DFT results

## MgPt (space group P213), compare: structure
LDA against the same structure results
total energy in the local density approximation minus that of the lower structure in the attempt's report: 166 meV atom⁻¹

## LiSrAs (space group Pnma)
a calculation of effective masses (r2SCAN on HSE06's structure, without spin-orbit coupling) results
lowest hole effective mass in any crystal direction: 0.29 mₑ
hole effective mass in the heaviest direction: 0.99 mₑ
energy separation to the next band at the valence band maximum: 0.10 eV
minimum interband spacing to the next-higher band over near-edge electron states: 0.39 eV
closest approach in energy of the top valence band to the next lower band around the VBM: 0.03 eV
mean m* of the heavier charge carrier (r²SCAN): 0.51 mₑ

## YScS2 (space group R-3m)
r²SCAN results
r2SCAN resistivity of a square wire of width 8 nm at room temperature: 43.1 uOhm cm

## NaBP2O7 (space group Pcca)
r2SCAN+rVV10 results
formation energy from the elements: -2.43 eV per atom

## KLiBe2F6 (space group P42/n)
r2SCAN+rVV10 results
cell volume per atom: 14.0 Å³ per atom

## Sr2CdZn3 (space group P-6m2)
PBEsol results
formation energy from the elements: -0.21 eV per atom

## K4BeSb2 (space group R-3m), temperature: 300
Boltzmann equation in PET-MAD, on a structure that the potential relaxed and DFT didn't results
MLIP-BTE fraction of phonon thermal conductivity arising from intermode tunneling at room temperature: 10 %
relative weight of the four-phonon channel in the scattering of phonons that carry heat, from MLIP-based Boltzmann transport at room temperature: 14 %
Λ50 at room temperature (phonon BTE, MLIP): 18.7 nm

## AgNO3·H2O (space group C2)
r2SCAN+D4 results
lowest hole effective mass in any crystal direction: 1.14 mₑ
energy separation to the next band at the valence band maximum: 0.03 eV
average in-plane mh*: 2.00 mₑ

## TiTeSe (space group P21/m)
r²SCAN results
formation energy from the elements: -1.06 eV per atom

## cubic TiAl3
r²SCAN results
r2SCAN resistivity of a square wire of width 8 nm at room temperature: 22.6 uOhm cm

## LaGaTeO6 (space group P312)
HSE06 results
magnetic moment per atom: 0.00 Bohr magnetons per atom

## Li2CdS2 (space group P-3m1)
r2SCAN+rVV10 results
density ρ: 3.70 g cm⁻³
decomposition energy (negative if stable): 31 meV atom⁻¹
cohesion energy: 3.33 eV per atom

## YZn2In (space group Fm-3m)
r²SCAN results
theoretical electronic band gap: 0.00 eV

## CsLiTe (space group Pmma)
r2SCAN+rVV10 results
formation energy from the elements: -1.06 eV per atom

## Ag2IrNbS4 (space group R3m)
r2SCAN+rVV10 results
average electron effective mass: 0.39 mₑ

## ThO(CO3) (space group Amm2)
HSE06 results
static k value: 20.1